Crystal	Symmetry	Method	Remark	Energy of formation [eV per atom]
Ruddlesden–Popper Sr3Ti2O7	-	HSE06	-	-3.26
Hf1 In3 Mg1 Zr1	I4/mmm, #139	optB86b-vdW	doubtful: it includes the strain energy of another functional's geometry	-0.18
Pt3 S5 Te1	Cm, #8	LAK	doubtful: it includes the strain energy of another functional's geometry	-0.43
ordered CaAl2Se0.5S3.5	Pm, #6	GGA-PBEsol	-	-1.41
ordered Sr0.5Ca0.5O	I41/amd, #141	RPA@r²SCAN	-	-3.10
BaPO3	C2/m	GGA-PBEsol	doubtful: it relaxed to a cell whose proportions differ from the given one's by over 8%	-2.12
F6 Pd1 Sc1	P-1, #2	r²SCAN	-	-2.77
PdCuNiSn2	P3m1	SevenNet-0 (machine-learned potential)	-	-0.20
ordered GaP0.2Sb0.8	R3m, #160	GGA-PBEsol	-	-0.13
B4 La1 Zr1	P6/mmm, #191	GGA-PBEsol	-	-0.69
In1 Mg2 Zn1	Cmmm, #65	LDA	-	-0.03
Al1 Ga2 P1 Sb2	P3m1, #156	HSE06	doubtful: it includes the strain energy of another functional's geometry	-0.32
O5 Si1 Sr3	I4/mcm, #140	r²SCAN+D3(BJ)	-	-3.28
Al4 As1 B1 Sb4	R3m, #160	PET-OMAD-S (machine-learned potential)	-	0.13
YPtP	P-6m2	r²SCAN	-	-1.53
Cd1 Pb4 S3 Se2	I4mm, #107	GGA-PBEsol	-	-0.53
Ba1 Cu1 La1 O4	I4mm, #107	r²SCAN	-	-2.41
H4 K2 Pt1	I4/mmm, #139	r²SCAN	-	-0.49
Sn2Pb3Si3	Amm2	rVV10	-	0.35
Bi1 Na1 S1 Te1	R3m, #160	LDA	-	-0.66
ordered Ca2SnSe2.5S0.5	C2, #5	GGA-PBEsol	-	-1.51
Au1 Y4 Zn1	P4/mmm, #123	OFR2	-	-0.39
Hg3 S4 Se2 Zn3	Cm, #8	r²SCAN	-	-0.56
Mg2Sc2Ag3Zn	P-4m2	SG4	-	-0.28